Compound & Case & Theory & Remark & Result \\
\hline
first transition state in the aqueous cleavage of the Si-N bond of Si(NH2)(OH)2-NHSiH3 (a cluster model of silicon nitride) by water & 3 further explicit waters, in pure water, associative path; at this point: Si-O forms and 2 H transfers & ωB97M-V/SMD//B3LYP-D4 & - & Si-N WBO (bond to leaving group) 0.76; net atomic charge of the silicon centre from intrinsic atomic orbitals 1.80 e; IAO charge on the leaving N -1.19 e; Wiberg bond index of the forming Si–O bond 0.39 \\
2×2 Ga adatom structure of clean GaN(0001) & reaction C3H8(g) → CH(CH3)2* + H* (dissociative adsorption; CH(CH3)2 goes to the Ga rest atom and H to the Ga adatom) at an adatom and the nearest rest atom (bare Ga and bare Ga), 1.05 nm² cell & transition-state theory on RPBE//r2SCAN+rVV10 & r2SCAN+rVV10 missed its lab check on barriers & log rate (base 10, s⁻¹ per free site) with the gas at 1 Torr as the initial state, at 700 °C -9.2; log rate (base 10, s⁻¹ per free site) with the gas at 1 Torr as the initial state, at 900 °C -7.2; log rate (base 10, s⁻¹ per free site) with the gas at 1 Torr as the initial state, at 1100 °C -5.7 \\
O-deficient, Ba-doped monoclinic ZrO$_2$ (P21/c), 3.12% of cation sites holding Ba and 1.56% of O sites empty for charge neutrality & clamped to the polar phase's (001) plane at 0% biaxial strain, in its own lowest orientation, one quasi-random Zr31BaO63 cell & r2SCAN & not checked against measurements & shortest lattice parameter of the pseudocubic cell 5.074 Å; median of the three pseudocubic lattice parameters 5.308 Å; longest pseudocubic lattice constant 5.318 Å \\
low-density amorphous structure of InGaZnO$_4$ at 5.24 grams per cubic centimetre & Ga atom (neighbours O at 1.86, 1.86, 1.91 and 1.92 Å; nearest metal Ga at 2.97 Å; 5.27 Å from the defect) at an O vacancy (charge +1; the missing O was bonded to 1 In and 2 Zn; nearest metals Zn at 1.7 Å, In at 2.2 Å, Zn at 2.3 Å, Zn at 3.7 Å and In at 4.0 Å) & r2SCAN & a learned potential made the glass; this form is never the stable one in HSE06 & site-projected s spin magnetisation (PAW sphere) 0.002 electrons; p-projected spin density integrated over the atomic PAW sphere 0.001 electrons; l = 2 spin population in the atom's PAW augmentation sphere 0.001 electrons \\